In5PAs2Sb2 (space group Imm2, orthorhombic) / GGA-PBE / density: 5.260 g/cm3 / average nearest-neighbour interatomic distance: 2.679 Å / lattice constant a: 4.472 Å / unit-cell parameter b: 22.41 Å / c-axis lattice parameter: 6.289 Å / average In-site bond length (4 nearest neighbors): 2.739 Å
BiSbTe3 (space group Cm, monoclinic), at 2 GPa / PBE+D3(BJ) / volume: 30 Å^3/atom